DFT results

In(SeO3)(OH) (space group #2), (001) surface, top layer 2 O, then Se, from the bulk band edges by r2SCAN => electron affinity (EA) 3.22 eV
AgZn2AlTe4 (space group I-42m), (001) surface, ending in half a plane of Zn over 2 Te, from the bulk band edges by HSE06 => electron affinity (EA) 3.40 eV
Sc7V9O24 (space group #1), (010) surface, top layer Sc, then V2O5, from the bulk band edges by HSE06 => electron affinity (EA) 1.98 eV
Fe11O12 (space group #2), (010) surface, top layer Fe3O4, then Fe4O3, from the bulk band edges by r²SCAN+U => electron affinity (EA) 3.20 eV
Sr5Ge2N6 (space group #15), (110) surface, top layer N, then Sr, GeN, Sr, N and Sr, from the bulk band edges by HSE06 => electron affinity (EA) 0.62 eV
ZrSnS3 (space group Pnma), (101) surface, ending in Sn over S and S, from the bulk band edges by HSE06 => electron affinity (EA) 3.77 eV
ordered Ge0.1875Si0.8125 (space group #1), (12-1) surface, top layer Ge2Si6, then GeSi7, from the bulk band edges by HSE06 => electron affinity (EA) 4.13 eV
paraelectric barium monoaluminate, (0001) surface, top layer Al, then 3 O, from the bulk band edges by r2SCAN => electron affinity (EA) 1.79 eV